Calculated properties

## indium arsenate [Pnma], at a temperature of 300 K
r2SCAN meta-GGA results
κ_lat: 4.9 W m⁻¹ K⁻¹
isotopically pure lattice thermal conductivity: 4.9 W m⁻¹ K⁻¹
lattice thermal conductivity at a crystallite size of 100 nm: 3.2 W m⁻¹ K⁻¹
thermal diffusivity α (lattice only): 2.2 mm²/s
constant-volume volumetric heat capacity ρc_v: 2.26 MJ/(m³ K)
heat-capacity-weighted phonon–phonon linewidth in per cent of frequency: 2.3

## Mo₉Se₁₁ [P6₃/m], at a temperature of 300 K
r2SCAN meta-GGA results
remark: metallic, and in good metals electrons carry most of the heat; the lattice part leaves out scattering by electrons, so may be too high
lattice contribution to the thermal conductivity parallel to a: 1.4 W m⁻¹ K⁻¹
lattice thermal conductivity along the b axis: 1.4 W m⁻¹ K⁻¹
lattice thermal conductivity along the c axis: 3.3 W m⁻¹ K⁻¹

## ZnNiP₂O₇ [P1̄], at a temperature of 600 K
r2SCAN+U results
κ_lat: 2.3 W m⁻¹ K⁻¹
isotopically pure lattice thermal conductivity: 2.3 W m⁻¹ K⁻¹
lattice thermal conductivity at a crystallite size of 100 nm: 1.9 W m⁻¹ K⁻¹
thermal diffusivity α (lattice only): 0.67 mm²/s
constant-volume volumetric heat capacity ρc_v: 3.37 MJ/(m³ K)
heat-capacity-weighted phonon–phonon linewidth in per cent of frequency: 4.6

## Mn₅Ge₂ [Ibam], at a temperature of 300 K
r2SCAN meta-GGA results
remark: metallic, and in good metals electrons carry most of the heat; the lattice part leaves out scattering by electrons, so may be too high
lattice contribution to the thermal conductivity parallel to a: 4.1 W m⁻¹ K⁻¹
lattice thermal conductivity along the b axis: 3.4 W m⁻¹ K⁻¹
lattice thermal conductivity along the c axis: 3.8 W m⁻¹ K⁻¹